Simulation summary

NbNi2Al (space group P4/mmm, tetragonal) / PBEsol / electronic density of states near the Fermi level (within about 0.2 eV): 0.697 states/eV per atom / ⟨vF⟩: 4.222 10⁵ m/s / Voigt–Reuss–Hill shear modulus: 86.21 GPa / Hill Young's modulus EH: 225.3 GPa / single-crystal elastic constant C11: 273.9 GPa / single-crystal elastic constant C12: 146.8 GPa
InAl3N3Sb (space group P3m1) / vdW-DF3-opt1 / electronic density of states near the Fermi level (within about 0.2 eV): 0.179 states/eV per atom
TaVB4 (space group Immm, orthorhombic) / r2SCAN+SOC / electronic density of states near the Fermi level (within about 0.2 eV): 0.379 states/eV per atom
indium(I) sulfide (space group Cmcm, orthorhombic), -4.5% biaxial strain in the (001) plane / PBEsol / electronic density of states near the Fermi level (within about 0.2 eV): 0.246 states/eV per atom / energy relative to the unstrained structure: 47.96 meV/atom / direction-averaged in-plane stress σip (positive for tension): -8.120 GPa
Zr3TaC2N2 (space group R-3m), -1.5% biaxial strain in the (0001) plane / HSE06 / electronic density of states near the Fermi level (within about 0.2 eV): 0.248 states/eV per atom / energy relative to the unstrained structure: 9.139 meV/atom / direction-averaged in-plane stress σip (positive for tension): -8.388 GPa
Hf3SSe4Te (space group P3m1), +1% uniaxial strain along [11-20], other dimensions held / vdW-DF3-opt1 / electronic density of states near the Fermi level (within about 0.2 eV): 0.190 states/eV per atom
Ti2MoS5Se (space group Cm, monoclinic) / r2SCAN / electronic density of states near the Fermi level (within about 0.2 eV): 0.433 states/eV per atom
TiSnS2Te2 (space group P3m1), on the lattice of ZrSnS2Te2 / r2SCAN+D3(BJ) / electronic density of states near the Fermi level (within about 0.2 eV): 0.176 states/eV per atom
PtCd2 (space group Fm-3m, cubic) / LDA / electronic density of states near the Fermi level (within about 0.2 eV): 0.309 states/eV per atom / ⟨vF⟩: 10.52 10⁵ m/s
ScZrSnN (space group P63mc, hexagonal), on the lattice of ScTiSnN / r2SCAN / electronic density of states near the Fermi level (within about 0.2 eV): 0.342 states/eV per atom
RhIr2Al4 (space group R-3m, rhombohedral) / r2SCAN+SOC / electronic density of states near the Fermi level (within about 0.2 eV): 0.399 states/eV per atom
InGaBSb3 (space group Imm2, orthorhombic) / r2SCAN / electronic density of states near the Fermi level (within about 0.2 eV): 0.043 states/eV per atom